Calculated properties

Formula & Space group & Case & Method & Best power factor with holes, as a mean over directions, by a model fitted to full matrix elements [μW/(cm K²)] \\
\hline
InTe & Pnnm & carriers: holes & a model fitted to full electron-phonon transport (PBEsol, on bands fitted to HSE06's, with spin-orbit coupling) & 16 \\